Simulation summary

* Zn2SiO4 (I-42d), neutral Li interstitial, 28-atom cell, from the pure elements: DFT-PBEsol formation energy 0.8 eV
* Hf₂TiC₃ (P3̄m1, No. 164), neutral Ti monovacancy (V_Ti), calculated in a cell of 24 atoms: DFT-PBEsol density of states within about 0.4 eV of the Fermi level 0.284 states/eV per atom
* Si5C (I-4m2), Co substituting for Si (site 2 of 3), 1 in 45: SevenNet-l3i5 (machine-learned potential) substitution energy -0.8 eV
* TaMo4 (R-3m): DFT-PBE density of states within about 0.2 eV of the Fermi level 0.477 states/eV per atom
* (010) InAl₂Sb₃ surface (Imm2, No. 44), 13.5-Å-thick slab: PBE+D3(BJ) (remark: doubtful: it includes the strain energy of another functional's geometry) surface energy 0.7 J/m²
* (010) TaNb₂N₃ surface (Cm, No. 8), 5.9-Å-thick slab: PET-OMAD-S (machine-learned potential) surface energy 2.9 J/m²
* LiAg₃ (Imm2, No. 44): LAK density of states within about 0.4 eV of the Fermi level 0.284 states/eV per atom
* HfZr (C2/m): PW91 density of states within about 0.4 eV of the Fermi level 1.026 states/eV per atom
* HfSiO₄ (hafnium silicate) (F4̄3m, No. 216), (110) surface plane, 5.8-Å-thick slab: DFT-PBE surface energy 1.5 J/m²
* CsRbPtI₆ (F4̄3m, No. 216): DFT-PBEsol transverse speed of sound in a polycrystal 1.039 km/s, elastic Debye temperature 101.5 K
* ThCr2Si2-type BaCo2As2 (I4/mmm), (101) surface, 11.4 Å film: DFT (LDA) net magnetic moment 0.0 μB per atom
* (010) TaNSe surface (P2₁/c, No. 14), 8.6-Å-thick slab: DFT (LDA) ionization potential 6.2 eV